Calculated properties

crystal  symmetry  theory  compression modulus [GPa]
hexagonal WSi2P4  P63/mmc  r2SCAN+rVV10  56